Compound; Case; Functional; Remark; Result
hcp Os; r2SCAN structure; GGA-PBEsol; -; "(ρ₀λ)_a, constant mean free path 6.46 ×10⁻¹⁶ Ω m²; product of bulk resistivity and electron mean free path for current along c, with constant mean free path 4.35 ×10⁻¹⁶ Ω m²; resistivity-mean free path product ρλ in the constant-λ approximation (from the orientationally averaged conductivity) 5.56 ×10⁻¹⁶ Ω m²"
ferroelectric orthorhombic HfO2; complex formed by a substitutional silicon impurity at the hafnium site and a hydrogen interstitial defect (Si_Hf–H_i), charge -1, C1 symmetry, local vibrational mode: the 2nd highest of 6, a bend or wag of H across its bond to Si; PBEsol at r2SCAN's lattice; -; harmonic wavenumber ν̃ 888 cm-1
SiCl2SiCl3* decomposition to SiCl3* + SiCl2* on an Si-terminated IrSi(011) slab with axes labelled so that b < a < c; -; rev-vdW-DF2; "this method missed its lab check; the barrier may be too low, as DFT didn't follow the whole path"; Ea from the adsorbed reactant 0.38 eV
homoepitaxial Ru adatom at the A step of Ru(0001) (square microfacet, Ge in every third edge site); -; transition-state theory on RPBE with PBEsol's prefactor; "the same calculation in r2SCAN+rVV10 missed its lab check on barriers; functionals disagree on its spin; the added element's arrangement is assumed; the prefactor is assumed, and may be tenfold off"; "per-path rate constant for interlayer exchange down the step at 25 °C 920000 s⁻¹; per-path rate constant for interlayer exchange down the step at 100 °C 1.9e+07 s⁻¹; per-path rate constant for interlayer exchange down the step at 250 °C 6e+08 s⁻¹; per-path rate constant for interlayer exchange down the step at 400 °C 4.1e+09 s⁻¹"
N vacancy near the SiO2/Si3N4 interface; 6.2 Å into the amorphous Si3N4 from interface 2, at a site bonded to 3 Si; r²SCAN; "one site in one model; one charge is only metastable; the glass itself may hold the carrier; not converged with the cell's size; the same calculation in HSE06 missed its lab check"; defect level (-3/-4) above EV of a-Si3N4 3.70 eV
acidic hydrolysis of Si(OCH2CH3)3-OCH2CH3 at the Si-O bond by H3O⁺ in aqueous solution; 3 further explicit waters, etchant at 1 mol/L, associative path; ωB97M-V/SMD//B3LYP-D4; "this method missed its lab check; probably too high, as the hydronium must stay beside the bond"; "ΔG‡ at 25 °C (maximum rise in G from the reactants or any prior minimum) 78.6 kJ mol⁻¹; common logarithm of the transition-state theory (TST) rate per bond per second in 1 molar etchant at 25 °C -1.0; log10 of the bimolecular Eyring rate constant per bond (L mol⁻¹ s⁻¹, 25 °C, dilute limit) -1.0"
breakup of surface-bound CHNH into surface-bound CNH and H fragments on (021)-oriented, Si-terminated C49 TiSi2 (crystal axes chosen so that a < c < b); -; r2SCAN+rVV10//rev-vdW-DF2; not checked against measurements; reaction energy for separately adsorbed reactants and products 0.25 eV
low-density non-crystalline InGaZnO4 (mass density 4.75 g/cm³); "In atom (neighbours O at 2.03, 2.04, 2.20 and 2.22 Å; nearest metal In at 3.27 Å; 2.3 Å from the defect) at an O vacancy (charge +2; the missing O was bonded to 3 In; nearest metals In at 2.2 Å, In at 2.3 Å, In at 2.6 Å, Ga at 3.3 Å and Zn at 3.7 Å)"; HSE06 ΔSCF on r2SCAN geometries; "not checked against measurements; a learned potential made the glass; includes a lasting rearrangement of the glass; without the cell's charged background, about 0.2 eV higher per unit of positive charge"; In 3d core-level binding energy shift relative to the In average in the defect-free film 1.14 eV